First-principles data

vdW-DF2 run on CaCuIn2 in Cmcm, Zr substituting for Ca, 1 in 8 (remark: doubtful: it includes the strain energy of another functional's geometry) finished: substitution energy = 1.71 eV
MACE-MPA-0 (machine-learned potential) run on AgCuAsO4 in I-4, Cd substituting for Ag, 1 in 4 finished: substitution energy = -1.80 eV
r2SCAN+SOC run on Ru2Al3 in I4/mmm, Au substituting for Ru, 1 in 18 (remark: doubtful: it includes the strain energy of another functional's geometry) finished: substitution energy = 0.60 eV
TM run on Au4Sn3 in I-43d, #220, point defect Sb(Sn), 1 in every 12 substituted (remark: doubtful: it includes the strain energy of another functional's geometry) finished: substitution energy = 0.43 eV